Computed values

compound & space group & system & functional & remark & result \\
\hline
reaction Sc(Me-amd)Cp2* → Sc(cyclo[CCHCHCHCH])(Me-amd)(Cp)* + H* on Al/Sc-terminated Al3Sc(111) & - & Me-amd: N,N'-dimethylacetamidinate & RPBE//rev-vdW-DF2 & this method puts whole depositions too far uphill & energy of reaction with all species adsorbed separately -0.13 eV \\
interstitial O in amorphous In-Zn-O with an In/Zn atomic ratio of 5/1 & - & at a site where it rests at charge 0 as a peroxide ion, with O bonded to In at 2.31 Å, In at 2.36 Å, In at 2.42 Å, and O bonded to Zn at 2.06 Å, In at 2.20 Å, In at 2.39 Å & HISS & a learned potential made the glass; not checked against measurements, and a related check on crystals missed; a single hole may be bound too weakly; one site in one model; a lower form of another sort isn't counted & transition level ε(-1/0) measured down from the CBM -0.13 eV; transition level ε(-2/-1) measured down from the CBM 1.59 eV; transition level ε(-1/0) measured from the VBM 3.06 eV; transition level ε(-2/-1) measured from the VBM 1.34 eV \\
Ru(CO)$_{4}$ adsorbed on the Ru(0001) surface & - & - & RPBE//rev-vdW-DF2 & the same calculation in rev-vdW-DF2 missed its lab check; some starts fell apart, so it may be short-lived & energy of adsorption (negative = exothermic) -2.11 eV; energy of formation from Ru(s), CH$_{4}$(g), H$_{2}$O(g) and H$_{2}$(g) 6.74 eV \\
reaction IrH(PF3)4(g) + SiH3N(CH3)2(g) → IrSi(s) + HN(CH3)2(g) + 4 PF3(g) + 3/2 H2(g) & - & - & ωB97M-V with measured sublimation enthalpies and rev-vdW-DF2's formation energy of the solid & this method missed its lab check & reaction enthalpy ΔH at T = 298 K 1.23 eV \\
gaseous Rh(PMe3)⁺ & - & cation of: (trimethylphosphine)rhodium & ωB97M-V//ωB97X-D3(BJ) & - & ground-state spin multiplicity (2S + 1) 3 \\
Pb$_{2}$Li$_{7}$ & P$\bar{3}$m1, #164 & DFT-r2SCAN optimised crystal structure & r2SCAN+SOC & - & ρλ along the a axis at constant λ 23.5 ×10⁻¹⁶ Ω m²; ρλ along the c axis at constant λ 54.4 ×10⁻¹⁶ Ω m²; ρ$_{0λ}$ from the directionally averaged conductivity in the constant-mean-free-path approximation 29.0 ×10⁻¹⁶ Ω m² \\
In-Ga-Zn oxide (amorphous, 1:3:2 metal atomic ratio) & - & O atom (neighbours Zn at 1.89 Å (which has 4 O), In at 2.03 Å (6 O), In at 2.18 Å (5 O)), quenched, defect-free, sample ID 1, 1 eV broadening applied, energy calibrant: measured ZnO peak & r2SCAN with a full core hole & such values missed their lab check; a learned potential made the glass & O K-edge absorption onset at a cross section of 0.25 Mb 531.31 eV; center of mass of the O K-edge XAS spectrum between 528 and 548 eV 538.29 eV; oxygen K-edge absorption peak energy (1st of 3 peaks) 532.7 eV; energy of the 2nd of 3 maxima in the oxygen K-edge X-ray absorption spectrum 535.2 eV; position of the 3rd of 3 oxygen K-edge X-ray absorption peaks 539.3 eV \\
TiN(001)/a-HfO$_{2}$/TiN(001) stack & - & Hf atom (bonded to 5 O at 2.02 to 2.13 Å and 1 N at 2.19 Å; 2.3 Å into the amorphous HfO2 from the electrode's outer plane) in a stack & PBEsol ΔSCF on r2SCAN geometries & atoms' shifts narrowly missed their lab check; one small model of the interface; the stack has a lower, rebuilt form; a final state screened by an electron from the metal, up to 1 eV under the poorly screened one; the oxide's binding energies are probably too high & Hf 4f core-level shift relative to the free HfF$_{4}$ molecule (solid BE from E$_{F}$, molecular BE from E$_{vac}$) -9.04 eV \\